## Cu<sub>2</sub>Mn(PO<sub>4</sub>)<sub>2</sub> in P1
r²SCAN+U shifted to the HSE06 gap results
direct absorption edge (α = 1 μm⁻¹): 2.79 eV
computed E<sub>onset</sub> − E<sub>g</sub>: 0.03 eV
direct absorption edge (α = 10 μm⁻¹): 2.80 eV
α<sub>dir</sub>(589 nm): 0.00 per μm
ideal solar cell efficiency η (thickness L = 0.5 μm, direct absorption): 6.5 %

## Cu<sub>2</sub>GaTeSe<sub>2</sub> in Cc
r²SCAN results
N(E<sub>F</sub>) including spin-orbit coupling: 0.44 per eV per atom

## cubic Ba₂InZrO₆ in Fm-3m
r²SCAN results
Ba-site V<sub>zz</sub>: 0.00 ×10²¹ V/m²
In-site V<sub>zz</sub>: 0.00 ×10²¹ V/m²
Zr-site V<sub>zz</sub>: 0.00 ×10²¹ V/m²
O-site V<sub>zz</sub>: 2.33 ×10²¹ V/m²
EFG asymmetry parameter η at the O site: 0.00
modulus of the oxygen nuclear quadrupole coupling e²Qq/h: 1.44 MHz

## Y<sub>2</sub>MgRh<sub>4</sub>Ge<sub>3</sub> in P-4m2
r²SCAN results
Y-site V<sub>zz</sub>: 3.02 ×10²¹ V/m²
EFG asymmetry parameter η at the Y site: 0.10
Mg-site V<sub>zz</sub>: -0.25 ×10²¹ V/m²
EFG asymmetry parameter η at the Mg site: 0.00
modulus of the magnesium nuclear quadrupole coupling e²Qq/h: 1.23 MHz
max. NQR freq. (Mg): 0.368 MHz

## LaRuRhAs<sub>2</sub> in I-4m2
r²SCAN results
Rh–As nearest-neighbor distance: 2.43 Å
Ru–As nearest-neighbor distance: 2.43 Å
La–As nearest-neighbor distance: 3.29 Å

## RbClO<sub>2</sub> in Cmcm
HSE06 results
computed bandgap: 4.23 eV

## BaLuCuFeO<sub>5</sub> in P4mm
r²SCAN+U results
VB1–VB2 splitting in the spin channel of the VBM: 0.82 eV

## Sc<sub>2</sub>PtCuGa<sub>4</sub> in Amm2
r²SCAN results
volume-normalized absorption cross section of a small nanosphere in water (400–700 nm): 13 μm²/μm³
volume-normalized absorption cross section of a small nanosphere in water (700–1350 nm): 4.4 μm²/μm³

## WMoSe<sub>4</sub> in P-6m2
r²SCAN+rVV10 results
stiffness matrix element C<sub>11</sub>: 193 GPa
stiffness matrix element C<sub>12</sub>: 45.9 GPa
stiffness matrix element C<sub>13</sub>: 13.7 GPa
stiffness matrix element C<sub>33</sub>: 43.5 GPa
stiffness matrix element C<sub>44</sub>: 14.0 GPa

## Mg<sub>3</sub>Ni<sub>4</sub>P<sub>4</sub> in Immm
r²SCAN results
imaginary part of the interband dielectric function at 3 eV: 10
imaginary part of the interband dielectric function at 5 eV: 8.7

## KLiZnH4 in P63
r²SCAN results
computed lowest direct bandgap: 4.94 eV

## SrYAu in P4/nmm
r²SCAN results
Drude plasma energy ħΩ_p: 2.75 eV
v<sub>F</sub>,rms: 2.73 ×10⁵ m/s
ρλ: 20.3 ×10⁻¹⁶ Ω m²
min. plasma freq.: 1.83 eV
ħω_p (max): 3.11 eV
ρλ product along the best axis: 16.1 ×10⁻¹⁶ Ω m²

## rhombohedral SmCo₁₂B₆ in R-3m
r²SCAN results
Co–B nearest-neighbor distance: 2.02 Å
Sm–B nearest-neighbor distance: 3.02 Å

## monoclinic Cs₂NaAsO₄ in P2₁/m
r²SCAN with spin–orbit coupling results
magnitude of the valence-band spin splitting: 0.00 meV
linear-in-k valence-band spin-splitting parameter: 0.00 eV Å
conduction-band spin splitting Δ<sub>c</sub>: 0.00 meV
SOC-induced spin-splitting parameter α (conduction band): 0.00 eV Å

## cubic Laves phase TiCr<sub>2</sub>
r²SCAN results
nearest-neighbour spacing d(Cr–Cr): 2.41 Å
Ti–Cr nearest-neighbor distance: 2.83 Å

## Pd<sub>3</sub>B in Pnma
r²SCAN results
imaginary part of the interband dielectric function at 0.5 eV: 73
imaginary part of the interband dielectric function at 0.75 eV: 55
imaginary part of the interband dielectric function at 1 eV: 40
imaginary part of the interband dielectric function at 1.25 eV: 32
imaginary part of the interband dielectric function at 1.5 eV: 29
imaginary part of the interband dielectric function at 2 eV: 18